DFT results

| crystal | case | method | remark | result |
|---|---|---|---|---|
| OH/H-terminated Ge(100)-(2×1) (one of each per dimer, all OH on the same side of the dimer row) | surface Ge atom (bonded to 4 Ge; 2.9 Å below the surface's top heavy atom; one of 8 alike) | r2SCAN on r2SCAN+rVV10 geometries | - | Bader charge of Ge (ground state) -0.05 e; Bader charge of Ge (with the core hole, counting its charge) -0.39 e; range of the initial-state Ge 3d5/2 shifts over the like atoms (highest less lowest) 0.06 eV |
| Si0.5Ge0.5(100)-(2×1) with the dangling bond of every dimer atom saturated by one H | surface Ge atom (bonded to H and 2 Ge, and to Al of the adsorbate; 0.2 Å above the adsorbate-free surface's top heavy atom) beside reacted AlEt3 (split into C4H10Al (on Ge) and C2H5 (on Si)), adsorbed at a surface density of 0.82 × 10¹⁴ per cm² | r2SCAN on r2SCAN+rVV10 geometries | one random arrangement of the alloy; other products may be lower | Bader charge of Ge (ground state) -0.23 e; Bader charge of Ge (with the core hole, counting its charge) -0.35 e |
| argutite (GeO2) | As_{Ge}, charge -1, atom: Ge with 6 O at 1.84 to 1.93 Å, 2.9 Å from the defect | r2SCAN | - | Bader charge of Ge (ground state) 2.59 e; change in the Bader charge of Ge (from the perfect crystal) 0.01 e |